Computed values

With PBEsol (partly with r2SCAN force constants) + T-matrix and Boltzmann transport, we obtain for Ru on Si's site in 4H-SiC (P63mc) (4H polytype, hexagonal (h) Si site, neutral, averaged over directions) (remark: the same calculation in r2SCAN missed its lab check; rough, as it's largely extrapolated to long waves; from a small supercell, whose images affect the defect strongly) a κL at room temperature with 1 × 10²¹ defects/cm³ of 59.1 W/(m K).